DFT results

Task: estimate the DFT-r2SCAN result for TiTaMnRu (space group P4mm).
Answer: ωp 3.66 eV, root mean square (RMS) electron velocity on the Fermi surface 5.72 ×10⁵ m/s, product of electrical resistivity ρ and carrier mean free path λ 23.3 ×10⁻¹⁶ Ω m², minimum plasma energy ħω_p 3.28 eV, maximum Drude plasma frequency 3.83 eV and resistivity scaling figure of merit ρλ for the best axis 21.7 ×10⁻¹⁶ Ω m²

Q: What does DFT-r2SCAN give for Ag2Cu15La2 (space group R-3m)?
A: The interband ε2 at 3 eV is 11 and the interband ε2 at 5 eV is 5.3.